{"formula": "reactant complex of the gas-phase protolysis ScCp2Cl + HCl → ScCpCl2 + CpH", "case": "spin multiplicity 1", "xc": "PW6B95-D3(BJ)//ωB97X-D3(BJ)", "remark": "not checked against measurements", "ΔH_298 with respect to the isolated reactants [kJ/mol]": -42.1}